DFT results

[DFT (LDA)] bilayer of GaSe-type GaInS2 (S-Ga-In-S from the bottom) on GaSe in AbbA CaaC stacking, sites labeled bottom to top, uppercase for anions and lowercase for cations, strained to the same lattice parameter (remark: not checked against measurements): stacking energy relative to AbbA BccB = 1.69 meV per unit cell, distance from the top atomic plane of the lower layer to the bottom atomic plane of the upper layer = 3.026 Å, potential step (top vacuum minus bottom vacuum) = -376.4 mV, interlayer shear frequency ω_S in the rigid-layer model = 15.2 1/cm, rigid-layer breathing mode frequency = 26.6 1/cm